1. MgZrRuRh in P-42m: DFT-HSE06 formation energy per atom -0.73 eV/atom
2. Hg3Bi2S2Cl8 in C2/m: r²SCAN+D3(BJ) formation energy per atom -0.92 eV/atom